First-principles data

formula; symmetry; system; functional; remark; electron effective mass [m_e]; experiment
Mg4Ge3Se5Te2; R3m; -; r2SCAN; -; 0.26; -
Mg2YSbO6; R3; +1.2% [0001]/[1-100] shear strain; PBEsol; -; 0.43; -
MgSnC2N4; R-3m; -; r2SCAN; -; 0.63; -
C23H11F5Te2S2; P-1; -; r2SCAN+D3(BJ); -; 2.74; -
C28H24N2O4S4; P-1; at 2 GPa; HLE16; -; 1.99; -
Sr2BiSbO2Te3; Cm; -; r2SCAN; doubtful; 0.32; -
V2OH2F2; C2/c; +2.4% [010]/[001] shear strain; r2SCAN+rVV10; doubtful; 4.52; -
C18H10I2O2S2; P21/c; -; r2SCAN+D3(BJ)-ATM; -; 1.57; -
CdZnSnO4; P2/m; -; PBEsol; -; 0.16; -
Be2CuScTe4; I-42m; -; MS2; -; 0.75; -
ordered AlP0.2As0.6Sb0.2; Imm2; lattice fixed to that of Ga5PAs3Sb; r2SCAN; doubtful; 0.35; -
Al7P5Sb2; R3m; -; optB88-vdW; -; 0.35; -
orthorhombic tridymite (SiO2); C2221; +1.8% shear strain between [001] and [100]; r2SCAN; -; 0.55; SiO2 (amorphous): electron mass 0.5 m_e (film, tunnelling effective mass, thermally grown thin oxide, Fowler-Nordheim tunnelling)
YCoZn4; F-43m; -; r2SCAN+rVV10; doubtful: the gap is so narrow that the bands may be inverted; 0.76; -
Xe; Fm-3m; -; HLE17; doubtful: the result may owe much to the strain of another method's geometry; 0.52; -
β-SnSe; Cmcm; -1.5% biaxial strain in the (001) plane; rVV10; doubtful; 0.10; -